With transition-state theory on rev-vdW-DF2//r²SCAN+rVV10, we obtain for the reaction triazole → C2H2N3* + H* (by N-H scission; triazole = 1,2,4-triazole) on amorphous HfO2 with 6.7 OH per nm² (1.19 nm² cell, gas at 10 Pa) (remark: this method missed its lab check on sticking probabilities; one patch of a glass that a learned potential made; with estimated vibrations) a log10 of the rate constant of the reaction from the adsorbed state in s⁻¹ (250 °C) of 9.9.
Calculations on the aqueous conversion of [In(C3H6NO2)(H2O)4]²⁺ (octahedral, singlet, ligand bound by 1 amine N and 1 carboxyl O) to [In(C3H7NO2)(OH)(H2O)5]²⁺ (pentagonal bipyramidal, singlet, ligand bound by 1 carboxyl O, protonated at amine N) (balanced by liquid water; ligand, in any protonation state: L-alaninate) with ωB97M-V/SMD//B3LYP-D4 with no outer waters (remark: not checked against measurements) yield a standard Gibbs energy change at 25 °C of 26.7 kJ/mol.
With rev-vdW-DF2, we obtain for the reaction Ru(tmm)(CO)3* → Ru(CO)3* + tmm* on Ru(0001) precovered with 7.5 H per nm² (1.59 nm² cell, tmm: trimethylenemethane) (remark: this method missed its lab check on clean surfaces' barriers; an adsorbed state may be short-lived; DFT didn't follow the whole path) an activation barrier from the adsorbed reactant of 0.40 eV.
Calculations on an In atom (neighbours O at 2.11, 2.14, 2.20, 2.20 and 2.23 Å; H at 1.90 Å; nearest metal In at 3.11 Å; 1.9 Å from the defect) at interstitial H (charge -1; as H on metal; nearest metals In at 1.9 Å, In at 2.0 Å, In at 2.8 Å, In at 2.8 Å and In at 3.3 Å) in amorphous-phase In2O3 with r2SCAN (remark: not checked against measurements; a learned potential made the glass; usually not the lowest form at this charge; without the cell's charged background, about 0.2 eV higher per unit of positive charge; with the core hole its sign may differ) yield an initial-state In 1s binding-energy shift (relative to its element's mean in the defect-free film) of -0.25 eV and an initial-state In 1s binding-energy shift (relative to the same atom without the defect) of -0.22 eV.
Calculations on an O atom (neighbours Ga at 1.84 Å (which has 4 O), Zn at 1.87 Å (4 O), Zn at 1.94 Å (5 O); 2.57 Å from the defect) at interstitial H (charge 0; as H on metal; nearest metals Zn at 2.0 Å, Ga at 2.5 Å, Zn at 2.6 Å, Ga at 2.8 Å and Ga at 3.2 Å) in amorphous-phase InGaZnO4 with r2SCAN (remark: a learned potential made the glass; the structure isn't a minimum in HSE06; this form is never the stable one in HSE06) yield a net s spin on the atom (in its PAW sphere) of 0.002 electrons and a net p spin on the atom (in its PAW sphere) of 0.048 electrons.
Calculations on the reaction N2H4* + F* → NH2NH* + HF* on Mo(321) with rev-vdW-DF2 yield a N-H distance in the transition state (breaking bond) of 1.74 Å, a H-F distance in the transition state (forming bond) of 1.00 Å, a magnitude of the transition state's imaginary frequency (rigid slab) of 95 cm-1, a net Bader charge on the adsorbate in the transition state of -0.56 e and a zero-point correction to the forward barrier of -0.10 eV.
Calculations on the reaction N-H* + Ir(acac)3 → N-Ir(acac)2* + Hacac (first ligand exchange) on β-Si3N4(0001) with 6.0 NH2 and 6.0 NH per nm² (1.50 nm² cell) with HSE06-D3(BJ)//r²SCAN+rVV10 (remark: not checked against measurements; a structure isn't fully relaxed) yield an adsorption energy before reaction (negative if bound) of -1.04 eV, a reaction energy (from the separated reactants to the separated products) of 0.86 eV, a reaction energy (from the separated reactants to the separated products, at the best site found) of 0.74 eV and a reaction energy (from the separated reactants to the adsorbed products, before desorption) of 0.01 eV.
With r²SCAN+rVV10, we obtain for titanium-doped ZrO2 in the polar Pca2_1 phase, Ti on 6.25% of cation sites (+3% biaxial strain relative to the polar phase's (001) plane, lowest-energy orientation for this phase, one Zr30Ti2O64 SQS cell) an effective coordination number of Ti of 5.4, a mean bond length of Ti of 1.975 Å, an effective coordination number of Zr of 6.3, a mean bond length of Zr of 2.144 Å, an effective coordination number of O of 3.1 and a mean bond length of O of 2.130 Å.
With HSE06 ΔSCF on r²SCAN+rVV10 geometries, we obtain for a surface O atom (bonded to H and 2 Zr; 0.1 Å above the adsorbate-free surface's top heavy atom) beside reacted hexafluoroacetylacetone (enol) (split into C5HF6O2 (on Zr) and H (on O)) on bare monoclinic ZrO2(-111) (coverage 0.75 per nm²) (remark: its lab check passed, but had no case like this; other products may be lower) a core-level O 1s binding energy (from the vacuum level of the adsorbate-free surface, calibrated to one measured line) of 536.71 eV and a core-level O 1s binding-energy shift (relative to the substrate's own line) of 1.53 eV.
Calculations on outward hopping of O atoms at the CoAl(110) surface with Al/Co termination (oxygen at 1.5 atoms per nm², moving from its lowest energy minimum at depths of 2.15 to 4.3 Å to its lowest at depths up to 2.15 Å) with r²SCAN+rVV10 on rescaled rev-vdW-DF2 geometries (remark: not checked against measurements; the slab may have a lower magnetic state) yield an overall barrier (without zero-point energy) of 0.00 eV.
With harmonic transition-state theory on optB88-vdW//rev-vdW-DF2, we obtain for scission of a ring bond in cyclo[C(CH3)(NCH3)N(CH3)Si]*, yielding SiC(CH3)(NCH3)2*, on Ir(111) (remark: the same calculation in rev-vdW-DF2 missed its lab check on barriers; only an estimate, as no saddle converged; further bonds break past the saddle) a log10 of the forward rate constant in s⁻¹ (200 °C) of -10.6, a log10 of the forward rate constant in s⁻¹ (300 °C) of -6.4 and a log10 of the forward rate constant in s⁻¹ (400 °C) of -3.5.
With transition-state theory on ωB97M(2)//PBE0-D3(BJ), we obtain for the gas-phase reaction AlH2(NiPr2) → AlH + HNiPr2 (remark: not checked against measurements; the program warned about an electronic state) a log10 of the high-pressure rate constant in s⁻¹ (200 °C) of -17.6, a log10 of the high-pressure rate constant in s⁻¹ (300 °C) of -12.2 and a log10 of the high-pressure rate constant in s⁻¹ (400 °C) of -8.4.